[r²SCAN] Rb₂GeClBr₃ (No. 71): electron effective mass m* = 0.18 m_0
[LDA] NaN₃ (No. 166): electron effective mass m* = 1.35 m_0
[rVV10] Sr₃As₂O₄Te₂ (No. 166) (remark: doubtful): electron effective mass m* = 0.47 m_0
[AK13] SbAlI₆ (No. 12): electron effective mass m* = 2.79 m_0
[r²SCAN+D3(BJ)] trigonal Se (P3121): electron effective mass m* = 0.22 m_0
[r²SCAN] Hf₂Ge₂TiO₁₀ (No. 160), lattice parameters set to Hf₂Zr₂TiO₁₀ values: electron effective mass m* = 0.92 m_0
[LDA] B₂S₂O₉ (No. 5), biaxial ε_∥ = +1.5%, (001) plane: electron effective mass m* = 1.02 m_0
[PBEsol+U] spinel ZnGa₂O₄ (No. 227), uniaxially strained by +1.6% along [001], zero transverse strain: electron effective mass m* = 0.23 m_0
[SCAN] Al₂TeSe₄ (No. 12), lattice parameters set to Ga₂TeSe₄ values: electron effective mass m* = 0.31 m_0
[SG4] Pb₂Zn₅S₅Se₂ (No. 160), lattice parameters set to Cd₂Zn₅S₅Se₂ values: electron effective mass m* = 0.57 m_0
[mBEEF] CuSiO₃ (No. 51), biaxial ε_∥ = -0.8%, (001) plane (remark: not the ground state; doubtful): electron effective mass m* = 2.53 m_0
[BEEF-vdW] HfSn₂SSe₅ (No. 156): electron effective mass m* = 0.41 m_0
[GLLB-SC] Pb4H6Cl10Si4 (P-1), at 1.5 GPa: electron effective mass m* = 0.83 m_0
[r²SCAN] K₂AgAuS₂ (No. 12): electron effective mass m* = 0.42 m_0
[PBEsol] Zn₃STe₂ (No. 156), uniaxial [11̄00] strain of -0.5% (remark: doubtful: the gap is so narrow that the bands may be inverted): electron effective mass m* = 0.11 m_0
[vdW-DF-cx] NaLa₂TlSe₄ (No. 10) (remark: doubtful): electron effective mass m* = 0.72 m_0